Calculations on GaAl₂BAs₄ (Pm, monoclinic) with HSE06 yield a calculated minimum direct band gap of 1.475 eV.
Calculations on Mg₂Hg₂Se₃Te (P3m1, trigonal) with LDA (remark: doubtful: the gap is so narrow that the bands may be crossed or inverted) yield a calculated minimum direct band gap of 0.019 eV.
Calculations on ZnO (R3m, rhombohedral) with PBEsol+D3(BJ) yield a calculated minimum direct band gap of 0.682 eV. Experiment gives ZnO (wurtzite, P63mc) a band gap of 3.2 eV.
Calculations on ZnGa₂S₄ (P4̄2m, tetragonal) with HSE06 yield a calculated minimum direct band gap of 3.136 eV.